Calculated properties

crystal, symmetry, method, remark, energy of mixing from Hf8C5 and Ta8C5 in the R-3m structure [meV/atom]
HfTa7C5, R3m, r²SCAN, doubtful: it includes the strain energy of another functional's geometry, -8.465
C5 Hf7 Ta1, Cm, GGA-PBE, doubtful: it includes the strain energy of another functional's geometry, -9.476